DFT results

Calculations on carbon substituting for oxygen near the interface of amorphous SiO2 on amorphous InGaZnO4, model 2 (3.4 Å into the a-InGaZnO4 from interface 2) with TASK (remark: one site in one model; the glass itself may hold the carrier; includes a wider rearrangement of the stack; its depth differs with its charge; the same calculation in HSE06 missed its lab check) yield a (+4/-2) charge transition level above the VBM of amorphous InGaZnO4 of 1.85 eV.
With HISS, we obtain for missing O atom with N added, near the boundary of amorphous Al2O3 on amorphous InGaZnO4 (2.0 Å into the a-Al2O3 from interface 1) (remark: one site in one model; a metastable level in HSE06; the defect moves or rebonds away from this site; includes a wider rearrangement of the stack; an unsure charge correction; the same calculation in HSE06 missed its lab check) a (+4/+3) charge transition level above the VBM of amorphous InGaZnO4 of 3.22 eV.